DD-PBE0 on HSE06 geometries gives Mg on Si's site next to vanadium (V, which isn't a vacancy) on Si's site in 4H-SiC (space group P63mc) (4H polytype, charge +1, spin 1, on the hexagonal site of Si and the quasi-cubic site of Si, about Cs symmetry, nucleus: Si with 4 C at 1.86 to 1.89 Å, 1.86 Å from the atom with the most spin, mean of 2 alike) a spin-up minus spin-down electron count in the atom's Voronoi cell of 0.009 electrons.

r2SCAN on HSE06 geometries predicts that Nb at the Hf position in monoclinic HfO2 (space group #14) (charge 0, spin 1/2, about C1 symmetry, nucleus: Hf with 7 O at 2.05 to 2.25 Å, 3.45 Å from the atom with the most spin) has a spin-up minus spin-down electron count in the atom's Voronoi cell of 0.006 electrons.